First-principles data

When the gas-phase electron–IrHF3 collision process yielding the IrF3⁺ fragment ion, a neutral H atom and 2 free electrons is calculated with ωB97M-V//ωB97X-D3(BJ) (remark: not checked against measurements; includes a large, rough spin-orbit shift; a ground state's spin is unsure), the thermodynamic threshold (T = 0 K) is 13.29 eV.
We ran ωB97M-V//ωB97X-D3(BJ) on the reaction SiF3I(g) + e⁻ → SiF2I(g) + F⁻(g) (remark: not checked against measurements) and found that its thermodynamic threshold (T = 0 K) is 3.40 eV.
We ran r²SCAN-D4//ωB97X-D3(BJ) on NbCl4(NH3)⁻ formation by electron attachment to gas-phase NbCl5(NH3) with loss of a neutral chlorine atom (remark: not checked against measurements) and found that its thermodynamic threshold (T = 0 K) is 1.09 eV.
We ran B2GP-PLYP-D3(BJ)//ωB97X-D3(BJ) on the ionizing electron–MoOCl(NH2) collision in the gas phase that yields the MoOCl cation, a neutral NH2 fragment and 2 free electrons (remark: not checked against measurements; a ground state's spin is unsure) and found that its thermodynamic threshold (T = 0 K) is 11.95 eV.